1. monoclinic Cd5ZnS6 (Pm, No. 6), neutral point defect Cd_i, 24-atom cell, from the pure elements: DFT (PBEsol) defect formation energy 2.71 eV
2. MgGaAlSe3Te (P1), neutral Ga-on-Al antisite, 35-atom cell, from the pure elements: DFT (PBEsol) defect formation energy 0.54 eV
3. tetragonal ordered Hf0.75Ti0.25N (P4/mmm, No. 123), neutral point defect Ti_Hf (site 2 of 2), 32-atom cell, from the pure elements: DFT (r2SCAN) defect formation energy -0.03 eV
4. Pd2Te3 (R-3), neutral Pd vacancy (8-fold site), 40-atom cell, Pd-rich: hybrid DFT (HSE06) (remark: doubtful: it includes the strain energy of another functional's geometry) defect formation energy 0.74 eV
5. triclinic ZrReSe4 (P-1, No. 2), neutral point defect Zr_Re, 36-atom cell, from the pure elements: optB88-vdW (remark: doubtful: it includes the strain energy of another functional's geometry) defect formation energy -3.17 eV
6. VRhSb (F-43m), neutral Sb-on-Rh antisite, 24-atom cell, from the pure elements: r2SCAN+rVV10 defect formation energy 4.30 eV
7. Sr4Te3 (R-3m), neutral Sr vacancy (6-fold site), 28-atom cell, Sr-rich: r2SCAN+D3(BJ) defect formation energy 3.15 eV
8. trigonal TaPtS2Se2 (P3m1, No. 156), neutral point defect V_Se (next to 3 Pt), 24-atom cell, from the pure elements: vdW-DF3-opt2 (remark: doubtful: it includes the strain energy of another functional's geometry) defect formation energy 1.57 eV
9. trigonal W2Mo2STe7 (P3m1, No. 156), neutral point defect V_Te (site 6 of 7), 36-atom cell, from the pure elements: hybrid DFT (HSE06) (remark: doubtful: it includes the strain energy of another functional's geometry) defect formation energy 1.76 eV
10. tetragonal Ca2ScRh7P3 (I-4m2, No. 119), neutral point defect V_P (4-fold site), 26-atom cell, from the pure elements: PET-OMat-S (machine-learned potential) defect formation energy 3.13 eV
11. monoclinic Sc3In3Ga2N8 (C2/m, No. 12), neutral point defect V_In (site 2 of 2), 48-atom cell, from the pure elements: hybrid DFT (HSE06) (remark: doubtful: it includes the strain energy of another functional's geometry) defect formation energy 4.93 eV
12. orthorhombic ordered Mg0.25Hg0.75Te (Pmn21, No. 31), neutral point defect V_Te (site 3 of 3), 32-atom cell, from the pure elements: PET-OMat-S (machine-learned potential) defect formation energy 1.29 eV
13. rhombohedral In2Al2BAs5 (R3m, No. 160), neutral point defect V_In (site 1 of 2), 40-atom cell, from the pure elements: DFT (r2SCAN) (remark: doubtful) defect formation energy 2.45 eV
14. monoclinic Ga6Al2NP7 (Pm, No. 6), neutral point defect V_P (site 5 of 7), 32-atom cell, from the pure elements: rMS-RPBEl (remark: doubtful: it includes the strain energy of another functional's geometry) defect formation energy 3.00 eV
15. trigonal ordered ZnS0.125Se0.875 (P3m1, No. 156), neutral point defect V_Zn (site 1 of 8), 48-atom cell, from the pure elements: hybrid DFT (HSE06) (remark: doubtful: it includes the strain energy of another functional's geometry) defect formation energy 4.46 eV
16. Si5C3 (I-42m), neutral Si interstitial, 32-atom cell, C-rich: DFT (r2SCAN) defect formation energy 5.48 eV
17. Sr3CaAl8 (P3m1), neutral Al vacancy (site 1 of 4), 36-atom cell, from the pure elements: BEEF-vdW (remark: doubtful: it includes the strain energy of another functional's geometry) defect formation energy 1.34 eV
18. tetragonal BaMg6Ag2 (P4/mmm, No. 123), neutral point defect Mg_Ag, 36-atom cell, from the pure elements: optB88-vdW (remark: doubtful: it includes the strain energy of another functional's geometry) defect formation energy 0.59 eV
19. monoclinic CdHg4Se3Te2 (Cm, No. 8), neutral point defect V_Te (next to 2 Cd and 2 Hg), 30-atom cell, from the pure elements: MS0 (remark: doubtful: it includes the strain energy of another functional's geometry) defect formation energy 1.64 eV
20. monoclinic SnSi10C (Pm, No. 6), neutral point defect Si_Sn, 72-atom cell, from the pure elements: MACE-MPA-0 (machine-learned potential) defect formation energy -0.48 eV
21. trigonal ZrCrGe (P31m, No. 157), neutral point defect V_Zr, 27-atom cell, from the pure elements: DFT-LDA (remark: doubtful: it includes the strain energy of another functional's geometry) defect formation energy 4.50 eV
22. PdZn5 (P-62m), neutral Pd vacancy, 36-atom cell, Pd-rich: DFT (PBEsol) defect formation energy 2.00 eV
23. hexagonal ordered W0.5Mo0.5S2 (P-6m2, No. 187), neutral point defect H_i, 24-atom cell, from the pure elements: rVV10 defect formation energy 1.64 eV
24. Mg2HfGa5 (P-1), neutral Ga interstitial, 32-atom cell, from the pure elements: r2SCAN+SOC (remark: doubtful: it includes the strain energy of another functional's geometry) defect formation energy 1.23 eV